crystal & symmetry & case & functional & remark & result \\
\hline
Mg1 Nb1 O6 Ta1 & P-421m, #113 & - & DFT-PBEsol & - & hole mass (harmonic mean over directions) 1.933 m_e \\
Al5 Ga1 P6 & Cm, #8 & - & DFT (LDA) & - & hole mass (harmonic mean over directions) 0.305 m_e \\
Ba1 O6 Pb1 Sn2 & I-42m, #121 & under biaxial strain of -1.5% in the (001) plane & DFT-PBE & - & hole mass (harmonic mean over directions) 1.367 m_e; energy relative to the unstrained cell 5.173 meV/atom; mean in-plane stress, positive in tension -3.695 GPa \\
S1 Se3 W2 & - & nanosheet & DFT (r2SCAN) & - & hole mass (harmonic mean over directions) 0.418 m_e \\
In2ClI & Amm2 & - & DFT (LDA) & - & hole mass (harmonic mean over directions) 0.221 m_e \\
Al2 La1 O6 Y1 & P-3m1, #164 & - & mBJ & - & hole mass (harmonic mean over directions) 2.391 m_e \\
AlB3N3P & Cm & - & DFT-PBEsol & doubtful & hole mass (harmonic mean over directions) 0.391 m_e \\
Ga4 S1 Se3 & P3m1, #156 & -4.5% biaxial (0001) strain at constant perpendicular cell length & rev-vdW-DF2 & - & hole mass (harmonic mean over directions) 0.321 m_e; energy relative to the unstrained cell 41.91 meV/atom; mean in-plane stress, positive in tension -6.649 GPa \\
Ge1 O4 Ti1 & R-3m, #166 & - & DFT-PBEsol & doubtful & hole mass (harmonic mean over directions) 1.984 m_e \\
B2NP & P-6m2 & - & DFT (LDA) & - & hole mass (harmonic mean over directions) 0.103 m_e \\
Mn2ZrTiO6 & R3 & - & PBE+U & doubtful & hole mass (harmonic mean over directions) 2.391 m_e \\
Hg1 Li2 Si1 Te4 & I-42m, #121 & - & DFT (r2SCAN) & doubtful & hole mass (harmonic mean over directions) 0.366 m_e \\
Cd1 In1 O4 Sc1 & Imma, #74 & +1.5% [100] uniaxial strain & DFT-PBE & - & hole mass (harmonic mean over directions) 2.377 m_e; energy relative to the unstrained cell 1.331 meV/atom; uniaxial stress, positive in tension 2.162 GPa \\
Cu2 Mg1 O4 & I41/a, #88 & P = 3 GPa & WC & - & hole mass (harmonic mean over directions) 2.761 m_e \\
InGa3Al2N6 & Cm & +1.5% biaxial strain in the (001) plane, other dimensions held & DFT-PBE & - & hole mass (harmonic mean over directions) 0.547 m_e; energy relative to the unstrained cell 6.615 meV/atom; mean in-plane stress, positive in tension 5.852 GPa \\
Cs1 Cu3 S2 & P-3m1, #164 & -4.5% [1-100] uniaxial strain & WC & - & hole mass (harmonic mean over directions) 0.671 m_e \\
B1 potassium iodide & - & P = 4.5 GPa & r2SCAN+D3(BJ) & - & hole mass (harmonic mean over directions) 0.791 m_e \\
B2 Ga3 N5 & I-4m2, #119 & shear strain of +1.5% between the [001] and [110] directions & LAK & - & hole mass (harmonic mean over directions) 0.531 m_e; energy relative to the unstrained cell 1.066 meV/atom; shear stress 2.788 GPa \\
lanthanum zinc titanate & R-3, #148 & under biaxial strain of -1% in the (0001) plane & DFT (LDA) & doubtful & hole mass (harmonic mean over directions) 0.859 m_e \\
β-quartz silica & - & +3% biaxial (10-10) strain at constant perpendicular cell length & DFT-PBE & doubtful & hole mass (harmonic mean over directions) 2.738 m_e \\
Ga1 In1 N6 Sc4 & C2/m, #12 & under biaxial strain of -3% in the (001) plane & DFT-PBE & doubtful & hole mass (harmonic mean over directions) 0.402 m_e; energy relative to the unstrained cell 24.43 meV/atom \\
Hg1 Mg1 Se2 & R3m, #160 & P = 4.5 GPa & PBEsol+U & - & hole mass (harmonic mean over directions) 0.138 m_e \\
Bi1 Cd1 Cl1 S2 & Pnma, #62 & under biaxial strain of -2% in the (100) plane & DFT-PBEsol & - & hole mass (harmonic mean over directions) 3.734 m_e; energy relative to the unstrained cell 4.068 meV/atom; mean in-plane stress, positive in tension -1.355 GPa \\
ZnHgBr4 & - & sheet, +1.2% biaxial strain in its plane & DFT-PBEsol & - & hole mass (harmonic mean over directions) 0.793 m_e; energy relative to the unstrained cell 1.380 meV/atom; mean in-plane stress, positive in tension 0.514 N/m \\